An Y atom occupying a La lattice site (YLa) in hexagonal La2O3 (P-3m1) (charge +1, spin 1/2, about C1 symmetry, nucleus: La with 7 O at 2.30 to 2.85 Å, 2.85 Å from the atom with the most spin) was studied in r2SCAN on HSE06 geometries (remark: the isotropic part lacks core polarization), where its A_iso(¹³⁹La) equals -19.8 MHz and its anisotropic HF constant b of ¹³⁹La (defined by A∥ = a + 2b) equals 8.26 MHz.

Within DFT (r2SCAN), a Re atom occupying a vanadium lattice site (Re_V) in hexagonal VN (P-6m2) (chemical-potential range limited by precipitation of the pure elements or by vacancies forming spontaneously, without other compounds as competing phases) (remark: not checked against measurements) is found to have a defect formation energy of dissolved Re, V-rich chemical potentials, bulk Re reference of 2.19 eV and a defect formation energy of dissolved Re, N-rich chemical potentials, bulk Re reference of -0.52 eV.

An H atom (neighbours In at 1.72 Å (which has 5 O); nearest O at 2.53 and 2.72 Å) at interstitial H (charge -1; as H on metal; nearest metals In at 1.7 Å, In at 3.1 Å, In at 3.1 Å, In at 3.2 Å and In at 3.5 Å) in amorphous In2O3 was studied in DFT (r2SCAN) (remark: such values missed their lab check, which had only other elements; a learned potential made the glass; usually not the lowest form at this charge; includes a lasting rearrangement of the glass), where its C_Q (e²qQ/h) of ²H equals 0.058 MHz and its EFG asymmetry parameter η equals 0.07.

A defect pair of interstitial Li and a Sn atom occupying a Si lattice site (Li_i–Sn_Si) in alpha-quartz SiO2 (P3_221) (lowest-energy structure taken separately for each charge) was studied in DD-r2SCAN (remark: not checked against measurements), where its trap level E_t − E_v (+/0) equals 6.61 eV, its shift per unit pressure of the (+1/0) defect level measured from the valence band edge, E_T − E_V equals 120 meV/GPa and its pressure dependence of the (+1/0) level depth below E_C, d(E_C − E_T)/dP equals 9 meV/GPa.

the step HF* → F* + H* on the Si-terminated Mo3Si(110) surface with a F precoverage of 8.9 nm⁻² (lateral cell area: 1.35 nm²) was studied in rev-vdW-DF2 (remark: this method missed its lab check on clean surfaces' barriers; the surface itself rearranges), where its E_a from the adsorbed reactant equals 0.95 eV and its E_TS − E(separately adsorbed products) equals 1.37 eV.

An In atom (neighbours O at 2.12, 2.14, 2.15, 2.16, 2.25 and 2.29 Å; nearest metal Ga at 3.17 Å; 4.9 Å from the defect) at an O vacancy holding one H (charge 0; as H on metal; the missing O was bonded to 2 In and 1 Zn; nearest metals In at 1.9 Å, In at 2.1 Å, Zn at 2.1 Å, Ga at 3.3 Å and Zn at 3.4 Å) in amorphous InGaZnO4 quenched at 3 K/ps was studied in HSE06 on r2SCAN geometries (remark: a learned potential made the glass; it may ionize in a larger cell; this form is never the stable one in HSE06), where its atomic s spin population ρ_s in the PAW sphere equals 0.008 electrons, its p-electron spin moment of the atom within its PAW sphere equals 0.004 electrons and its d component of the site-projected spin magnetisation (PAW sphere) equals 0.001 electrons.

A Ti atom occupying an Al lattice site (TiAl) in AlN (charge -1, spin 1, about C3v symmetry, nucleus: Ti with 4 N at 2.07 to 2.22 Å, part of the defect and with the most spin) was studied in DD-PBE0 on HSE06 geometries, where its atomic spin population (Voronoi partitioning) equals 1.590 electrons.

Sn at the Σ9 (221)[1-10] symmetric tilt grain boundary in fcc Rh (1.15 solute atoms per nm²) was studied in DFT (r2SCAN) (remark: this method missed its lab check), where its minimum segregation energy over all sites, relative to the most stable bulk Rh site (negative if bound) equals -0.25 eV.